DFT results

When a surface O atom (bonded to Si, and to Zr of the adsorbate; accepting 2 H bonds from O; 0.4 Å below the adsorbate-free surface's top heavy atom; one of 2 alike) beside reacted Zr(NMe2)4 (turned into C8H26N4Zr (with H2 from the slab, on O)) on amorphous SiO2 with 4.1 OH per nm² (coverage 0.69 per nm²) is calculated with r²SCAN on r²SCAN+rVV10 geometries (remark: one small patch, and a learned potential made the glass; the surface is metastable, as it has a lower form; other products may be lower), the Bader effective charge of oxygen in the ground state is -1.53 e, the final-state Bader charge of O, including the core-hole charge is -0.88 e and the initial-state ΔBE(O 1s) range across like atoms (max − min) is 0.25 eV.